Crystal & Space group & System & Functional & Result \\
\hline
CaPbTi₂O₆ & P4/mmm & - & MACE-MPA-0 (machine-learned potential) & volume per atom 12.1 Å³/atom \\
TaZrP₂ & P3m1 & at 6 GPa & LDA & calculated Eg 0.00 eV \\